Calculated properties

## Na2O (Fm-3m)
r2SCANh results
ΔHf: -1.35 eV atom⁻¹
lab value: formation enthalpy -99.4 kcal/mol (anti-fluorite, 298 K)

## yttrium bismuth telluride Y3Bi2Te (Immm)
r2SCAN+rVV10 results
ΔHf: -1.30 eV atom⁻¹

## Na3Y3(BO3)4 (P63mc)
r2SCAN+rVV10 results
ΔHf: -3.02 eV atom⁻¹

## Y4ThAs5 (Immm)
r²SCAN results
ΔHf: -1.79 eV atom⁻¹